Calculated properties

N on O's site in amorphous In-Ga oxide (In:Ga = 2:1), charge -1, as a nitride ion, with N bonded to Ga at 1.87 Å, Ga at 1.89 Å, In at 2.14 Å, In at 2.26 Å by DFT-r2SCAN (remark: a learned potential made the glass) => harmonic frequency of the defect's highest localized mode with the host clamped 738 cm⁻¹, Bader charge on that N atom -1.61 e
gas-phase dissociative ionization e⁻ + Ni(OMe) → Ni⁺ + OCH3 + 2 e⁻ by CCSD(T)//ωB97X-D3(BJ) (remark: not checked against measurements; spin-contaminated) => thermochemical threshold E<sub>th</sub>(0 K) 10.47 eV
ZrO<sub>2</sub>(-111) (monoclinic, hydroxylated, 4.5 bridging OH/nm²), band of the symmetric C-H stretch of CH3 bonded to Si (3 modes per cell) at the reacting site after the step O-H* + SiMe3(NMe2) → O-SiMe3* + HNMe2, supercell cross-section 1.3 nm² by DFT-PBEsol (remark: not checked against measurements; the product may have lower forms; rough, from few k-points) => total in-plane IR intensity per cell (both components added) 7.4 km/mol
tetragonal (P42/nmc) Hf<sub>0.5</sub>Zr<sub>0.5</sub>O<sub>2</sub>:Yb with Yb at a cation-site fraction of 12.5% and compensating V_O at an O-site fraction of 3.12%, zero pressure, one Hf<sub>14</sub>Zr<sub>14</sub>Yb<sub>4</sub>O<sub>62</sub> SQS by DFT (LDA) (remark: not checked against measurements) => smallest pseudocubic lattice constant 5.050 angstrom, intermediate pseudo-cubic cell parameter 5.051 angstrom, longest edge of the pseudocubic cell 5.069 angstrom
Al(NMe2)3 adsorbed on Ir(111), with a quarter layer of O in fcc hollows (2×2), adsorbed without dissociation, 0.98/nm² by rev-vdW-DF2 (remark: not checked against measurements; counts from the monomer, though the vapour can be largely dimers) => adsorption energy, defined as E(adsorbate/surface) − E(surface) − E(free adsorbate) -3.07 eV
amorphous InGaZnO4, Zn atom (with a share of the trapped electrons; neighbours O at 2.03, 2.04 and 2.13 Å; nearest metal Ga at 2.56 Å; 1.8 Å from the defect) at an O vacancy (charge 0; the missing O was bonded to 1 In, 1 Ga and 1 Zn; nearest metals Ga at 1.7 Å, Zn at 1.8 Å, In at 2.4 Å, Zn at 3.2 Å and In at 3.4 Å) by DFT-r2SCAN (remark: a learned potential made the glass) => n<sub>s</sub>(defect) − n<sub>s</sub>(no defect) within the same atom's sphere 0.06
beta-N<sub>4</sub>Si<sub>3</sub>, P<sub>Si</sub>–H<sub>i</sub> pair, lowest-energy configuration for each charge state by DFT-HSE06 (remark: not checked against measurements) => lowest diagonal component of the elastic dipole tensor in its principal axes, for charge state -2 and a Fermi level at the valence band edge (positive if it swells the crystal) 5.0 eV, intermediate principal value of the elastic dipole tensor (positive = expansive) for charge state -2, Fermi level at the VBM 11.4 eV, maximum eigenvalue of the elastic dipole tensor P<sub>ij</sub> for q = -2 and E<sub>F</sub> = E<sub>VBM</sub> (positive = expansive) 16.2 eV
RhSi [Pnma, no. 62], (011) surface, outer planes as cut: Si2/Si2/Rh2/Rh2 at depths of 0.0/1.1/1.8/2.1 Å, axes: 5.6 × 3.1 × 6.4 Å by optB88-vdW//rev-vdW-DF2 (remark: not checked against measurements) => surface energy per unit area (at mid-range chemical potentials) 1.93 J m-2
diamond cubic Si [Fd-3m], interstitial Ag, charge +1, no free-carrier scattering, 1e20 defects/cm³, 300 K, relaxation-time approximation by PBEsol (partly with r2SCAN force constants) + T-matrix and Boltzmann transport (remark: the same calculation in r2SCAN missed its lab check on dopants that give free carriers) => frequency up to which the spectral thermal conductivity integrates to 50% of κ<sub>lat</sub> 1.7 THz, MFP below which phonons contribute 50% of the lattice thermal conductivity 220 nm
CH<sub>2</sub>NH* → CH<sub>2</sub>N* + H* on Ru(10-11) by RPBE//rev-vdW-DF2 (remark: not checked against measurements) => reaction energy with each species adsorbed separately -0.32 eV
gas-phase reaction Y(OEt)3 + NH3 → Y(NH2)(OEt)2 + EtOH by ωB97M-V//PBE0-D3(BJ) (remark: not checked against measurements) => molar enthalpy of reaction, Δ_rH_m, at 298 K 79.0 kJ mol⁻¹, Gibbs energy change on reaction at 298 K and 1 bar 74 kJ mol⁻¹, Gibbs energy change on reaction at 500 K and 1 bar 68 kJ mol⁻¹, Gibbs energy change on reaction at 700 K and 1 bar 61 kJ mol⁻¹
Li<sub>7</sub>Pb<sub>2</sub> [P-3m1, no. 164], r2SCAN-relaxed structure by DFT-HSE06 => Fermi velocity averaged over the Fermi surface 7.61 ×10⁵ m/s
aqueous conversion of [Cu(C5H7O2)(OH)]⁻ (T-shaped, singlet, ligand bound by 2 carbonyl O) to [Cu(C5H7O2)(OH)]⁻ (linear, singlet, ligand bound by 1 carbonyl O), ligand, in any protonation state: acetylacetonate by LC-ωPBE-D3(BJ)/SMD//B3LYP-D4 with no outer waters (remark: not checked against measurements) => standard Gibbs free energy change at 25 °C 1.7 kJ mol⁻¹
CCCHCO_ads on cobalt (0001) by optB88-vdW//rev-vdW-DF2 (remark: the same calculation in rev-vdW-DF2 missed its lab check) => formation energy relative to CH<sub>4</sub>(g), H<sub>2</sub>O(g) and H<sub>2</sub>(g) 5.61 eV
hydroxylated monoclinic HfO2(-111), with 2.3 terminal OH and 2.3 bridging OH per nm², band of the torsion of OH bonded to Hf (mixed with the Hf-O stretch of OH bonded to Hf; 4 modes per cell) at the reacting site before the step O-H* + HfI4 → O-HfI3* + HI, 1.3 nm² cell by r2SCAN+rVV10 (remark: less sure, as it couples to atoms that were held) => share of the assigned vibration in the band 52 %
a-MgAl<sub>2</sub>O<sub>4</sub>, reaction Al-O + H2O → Al-OH + H-O of one molecule with one Al-O bond, single typical site: bond length 1.78 Å, Al under attack with 4 O neighbors, departing O with 3 Al neighbors and angles to the bond of 112° and 117° by r2SCAN on r2SCAN+rVV10 geometries (remark: barely checked against measurements; a learned potential made the glass; other bonds change too; probably about 0.2 eV too low, to judge by coupled cluster on molecules; the search is unsure in glasses with a metal; includes the molecule's move from another atom, where it may react more easily; the attacked bond doesn't fully break; a higher saddle may lie on the way) => barrier to reaction from the molecule's energetically most favourable state beside the bond 1.28 eV
Li<sub>2</sub>PdSb [F-43m, no. 216], r2SCAN-relaxed structure by r2SCAN + spin-orbit coupling + Boltzmann transport with a constant mean free path (remark: the same calculation in r2SCAN missed its lab check) => single-band carrier concentration at 295 K from the absolute value of the mean R<sub>H</sub> 2.35 ×10²² cm⁻³, 295 K Hall mobility per nm of MFP 2.22 cm2/V·s
a-SiO<sub>2</sub> with a surface OH coverage of 4.1 per nm², MoCl5 adsorbed on a full inhibitor layer of pinacolborane (bound by HBpin + H* → BC6H12O2* + H2; 2.8 per nm²), 1.45 nm² supercell, gas pressure 10 Pa by transition-state theory on rev-vdW-DF2//r2SCAN+rVV10 (remark: not checked against measurements; one patch of a glass that a learned potential made; the reference layer relaxed to a lower form; the slab has a lower form; with estimated vibrations) => log10(θ) at adsorption-desorption equilibrium for the intact molecule, 400 °C, reactions ignored -9.2
W(CH<sub>3</sub>)<sub>5</sub>_ads on tungsten (110) by rev-vdW-DF2 (remark: some starts fell apart, so it may be short-lived) => shortest bond from adsorbate W to surface W 2.60 angstrom, nearest-neighbour C_ads–W_surf distance 2.25 angstrom, nearest-neighbour H_ads–W_surf distance 1.99 angstrom, r<sub>max</sub>(W–C), adsorbate-internal bonds 2.48 angstrom, r<sub>max</sub>(C–H), adsorbate-internal bonds 1.18 angstrom, W–H bond distance in the adsorbate 2.03 angstrom
the reaction SiCl2N(CH3)2* → N(CH3)2* + SiCl2* on Si-terminated TaSi2(10-12) by harmonic transition-state theory on optB88-vdW//rev-vdW-DF2 (remark: the same calculation in rev-vdW-DF2 missed its lab check on barriers; the barrier may be far too high, as the path may not begin at the reactant's lowest pose) => log10(k<sub>1</sub>/s⁻¹), forward step, T = 200 °C 4.1, log10(k<sub>1</sub>/s⁻¹), forward step, T = 300 °C 5.7, log10(k<sub>1</sub>/s⁻¹), forward step, T = 400 °C 6.9, log10 k<sub>b</sub> (s⁻¹ per site, unit coverages) at 300 °C 7.7
a-Al<sub>2</sub>O<sub>3</sub> with a surface OH coverage of 7.2 per nm², reaction O-[C3H9Si]* + MoO2Cl2 → O-MoOCl2(O[C3H9Si])* at a full inhibitor layer of chlorotrimethylsilane (bound by SiMe3Cl + H* → SiC3H9* + HCl; 2.7 per nm²), 1.11 nm² supercell, gas pressure 10 Pa by transition-state theory on optB88-vdW//r2SCAN+rVV10 (remark: not checked against measurements; one patch of a glass that a learned potential made; the product can fall back, so it assumes a further step that takes 1 s; the slab has a lower form; with estimated vibrations) => log10(r<sub>net</sub> / s⁻¹) per site at 250 °C, competing reactions neglected -9.5, log10(r<sub>net</sub> / s⁻¹) per site at 400 °C, competing reactions neglected -10.5, log10(r<sub>net</sub> / s⁻¹) per site at 550 °C, competing reactions neglected -11.2
amorphous In-Ga-Zn oxide (In:Ga:Zn = 3:2:1), O atom (bonded to 1 In, 1 Ga and 1 Zn; to 2 In, 1 Ga and 1 Zn without the defect; 2.85 Å from the defect) at an O vacancy (charge 0; the missing O was bonded to 3 In and 1 Ga; nearest metals In at 1.4 Å, Ga at 2.1 Å, In at 2.3 Å, In at 2.6 Å and Zn at 3.3 Å) by LAK on r2SCAN geometries (remark: such values missed their lab check; a learned potential made the glass; it may ionize in a larger cell; the sign means little, as η is near 1) => ¹⁷O quadrupole coupling constant (C_Q) 3.97 MHz
one Cs atom on a free-standing trigonal-prismatic (1H) TaS<sub>2</sub> monolayer missing one S atom from its upper face, at the transition state for crossing the sheet by rev-vdW-DF2 => height above the mid-plane of the sheet -0.47 angstrom, net atomic charge of Cs from Bader analysis 0.65 e, Cs magnetic moment (Hirshfeld) 0.00 Bohr magnetons, net magnetic moment (spin) 0 Bohr magnetons, shortest Cs-S distance 2.89 angstrom, shortest Cs-Ta distance 3.19 angstrom
individual Mo atom on an uncovered GaN(10-10) substrate by HSE06+D3(BJ)//r2SCAN+rVV10 (remark: the same calculation in r2SCAN+rVV10 missed its lab check on metal adatoms; the adatom is metastable, as it's lower once it enters or rearranges the surface) => ΔE<sub>ads</sub> from the free atom (negative = exothermic) -2.581 eV
a-Al<sub>2</sub>O<sub>3</sub>/(-201) β-Ga<sub>2</sub>O<sub>3</sub> heterostructure, O vacancy with added H (charge +1; 1.0 Å into the β-Ga2O3 from the interface; nearest its centre are H at 0.0 Å, Ga at 1.7 Å and Ga at 1.7 Å) in a stack by PBEsol on HSE06 geometries (remark: atoms' shifts narrowly missed their lab check; one small model of the interface; the glass has partly ordered) => initial-state O 1s BE with the defect minus that without it, for one atom 2.9 Å from the defect center 0.36 eV, initial-state ΔBE(O 1s) due to the defect (avg. of 2 atoms, 3.0 Å from defect center) 0.41 eV, initial-state ΔBE(O 1s) due to the defect (avg. of 2 atoms, 3.1 Å from defect center) 0.52 eV, initial-state Al 2p BE with the defect minus that without it, for one atom 3.2 Å from the defect center 0.23 eV
NiCl2(10-14), reaction Ni(CH3CN)* + CH3CN(g) → Ni(CH3CN)2* at a top Ni atom (originally bonded to 5 Cl), 1.44 nm² cell by r2SCAN+rVV10 (remark: not checked against measurements) => ligand-uptake reaction energy 0.11 eV
O at the Σ5 (210)[001] symmetric tilt grain boundary in fcc Rh, interstitial, 3.1 solute atoms per nm² by PBEsol + Landauer transport (remark: the same calculation in r2SCAN missed its lab check on pure metals' clean boundaries; may not be converged) => Δγ<sub>GB</sub> (specific resistance change from the clean GB) 0.097 fΩ m², area-normalized resistance 0.414 fΩ m², average probability of electron reflection 49.3 %, area-normalised Landauer conductance, G/A 1.189 ×10¹⁵ S/m²
O-covered Mo(110) (0.50 ML, threefold sites, 2×1), C atom (in C6H8Ru; bonded to H, 2 C and Ru; one of 4 alike) of reacted (benzene)(1,3-cyclohexadiene)ruthenium (split into C6H8Ru (on Mo and O) and C6H6 (with no bond to the surface)), adsorbate coverage of 0.89 per nm² by RPBE ΔSCF on r2SCAN+rVV10 geometries (remark: its lab check passed, but had no case like this; other products may be lower) => Fermi-referenced C 1s XPS binding energy calibrated to a single measured peak 284.29 eV
a-InGaZnO (In:Ga:Zn = 5:1:6), Zn atom (with a share of the trapped electrons; neighbours O at 2.00, 2.24 and 2.26 Å; H at 1.67 Å; nearest metal Zn at 2.46 Å; 1.67 Å from the defect) at an O vacancy holding one H (charge -1; as H on metal; the missing O was bonded to 1 In and 3 Zn; nearest metals Zn at 1.6 Å, Zn at 1.8 Å, In at 2.0 Å, Zn at 2.2 Å and Zn at 3.1 Å) by HSE06 on r2SCAN geometries (remark: such values missed their lab check; a learned potential made the glass; it may ionize in a larger cell; metals trap two of the electrons, and in HSE06 such forms are almost never as stable as charge +1) => C_Q(⁶⁷Zn) 10.4 MHz, η (EFG) 0.61
the aqueous conversion of [Ni(C2O4)(OH)(H2O)3]⁻ (octahedral, triplet, ligand bound by 2 carboxyl O) to [Ni(C2O4)(OH)(H2O)4]⁻ (octahedral, triplet, ligand bound by 1 carboxyl O), balanced by liquid water; ligand, in any protonation state: oxalate by PBE0-D3(BJ)/SMD//B3LYP-D4 with no outer waters (remark: not checked against measurements) => standard Gibbs free energy change at 25 °C 34.5 kJ mol⁻¹
Al<sub>3</sub>V [I4/mmm, no. 139], (103) surface, outer planes as cut: Al/V/Al/Al at depths of 0.0/0.6/1.1/1.7 Å, axes: 3.8 × 3.8 × 8.3 Å by rev-vdW-DF2 (remark: not checked against measurements) => work function 4.52 eV
Ca-doped polar orthorhombic Hf<sub>0.5</sub>Zr<sub>0.5</sub>O<sub>2</sub> (Pca2₁) with Ca on 3.12% of cation sites and charge-compensating vacancies on 1.56% of O sites, (001) epitaxial film, -2% biaxial strain, alloy modeled by one Zr<sub>16</sub>Hf<sub>15</sub>CaO<sub>63</sub> SQS by HSE06 on r2SCAN+rVV10 geometries (remark: not checked against measurements) => calculated E<sub>gap</sub> (counting any defect levels) 5.18 eV